compound & system & theory & remark & energy change on moving the solute from a substitutional site in bulk NiSi to the most stable segregation site [eV] \\
\hline
Cu substituting for Si at the (101) twin boundary in MnP-type NiSi & one solute atom per 1.01 nm² & r²SCAN & not checked against measurements & -0.11 \\